Compound & Symmetry & System & Theory & Result & experimental value \\
\hline
ordered Sn₀.₅Si₀.₅O₂ & P6₃mc & - & MACE-MPA-0+D3(BJ) (machine-learned potential) & lowest optical phonon at the zone centre (negative if imaginary) -140.8 cm⁻¹ & - \\
Lu₂YN₃ & Immm & - & SevenNet-0 (machine-learned potential) & lowest optical phonon at the zone centre (negative if imaginary) 107.2 cm⁻¹ & - \\
PbSi₇C₈ & P3m1 & at a pressure of 20 GPa & DFT-PBEsol & lowest optical phonon at the zone centre (negative if imaginary) 51.97 cm⁻¹ & - \\
ordered Ga₀.₅Al₀.₅Sb & R3m & +2% biaxial strain in (0001), no Poisson relaxation & PET-MAD-S 1.6 (machine-learned potential) & lowest optical phonon at the zone centre (negative if imaginary) 47.52 cm⁻¹ & - \\
Ga₂AlAs₃ & Imm2 & +3% [010] uniaxial strain & PET-OMAD-S (machine-learned potential) & lowest optical phonon at the zone centre (negative if imaginary) 73.12 cm⁻¹ & - \\
HfZrNb₂Si₄ & Pmmm & - & PET-MAD-S 1.6 (machine-learned potential) & lowest optical phonon at the zone centre (negative if imaginary) -115.0 cm⁻¹ & - \\
orthorhombic perovskite KNbO₃ & - & - & DFT-PBEsol & lowest optical phonon at the zone centre (negative if imaginary) -52.25 cm⁻¹; mean electronic relative permittivity 5.585; long-wavelength refractive index (mean over directions) 2.363 & electronic permittivity 4.5 (single crystal, at 1060 nm, square of refractive index at 1.06 um), refractive index 2.2 (single crystal, at 633 nm) \\
ordered SnS₀.₅Se₀.₅ & R-3m & -0.5% isotropic strain within the (11-20) plane & DFT-PBE & lowest optical phonon at the zone centre (negative if imaginary) 14.29 cm⁻¹ & - \\
tetragonal ZrOS & - & +2% [110] uniaxial strain & DFT-PBEsol & lowest optical phonon at the zone centre (negative if imaginary) 164.9 cm⁻¹ & - \\
Sc₃AlO₆ & R-3 & - & DFT (LDA) & lowest optical phonon at the zone centre (negative if imaginary) 162.1 cm⁻¹ & - \\
HfSi₅N₈ & R-3m & using the GeSi₅N₈ cell parameters & DFT-PBEsol & lowest optical phonon at the zone centre (negative if imaginary) 105.0 cm⁻¹; mean electronic relative permittivity 6.134; long-wavelength refractive index (mean over directions) 2.477 & - \\
CsLaTi₂S₆ & P-6m2 & - & SevenNet-l3i5 (machine-learned potential) & lowest optical phonon at the zone centre (negative if imaginary) -130.9 cm⁻¹ & - \\
ordered W₀.₅Mo₀.₅Se₂ & P-6m2 & -2.25% [0001] uniaxial strain & optB88-vdW & lowest optical phonon at the zone centre (negative if imaginary) 24.54 cm⁻¹ & - \\
TaMo₃C₄ & Cmmm & - & PET-OMAD-S (machine-learned potential) & lowest optical phonon at the zone centre (negative if imaginary) -182.0 cm⁻¹ & - \\
CdZr2NiIn & Cmmm & - & PET-OMat-S (machine-learned potential) & lowest optical phonon at the zone centre (negative if imaginary) 66.31 cm⁻¹ & - \\
Zn₃SeTe₂ & Imm2 & - & PET-MAD-S 1.6 (machine-learned potential) & lowest optical phonon at the zone centre (negative if imaginary) 59.61 cm⁻¹ & - \\